DFT results

| Crystal | Space group | Theory | ΔH_mix from the Fd-3m end members Ge and Sn [meV/atom] |
|---|---|---|---|
| Sn5Ge3 | P-43m | PET-MAD-S 1.6 (machine-learned potential) | 35.15 |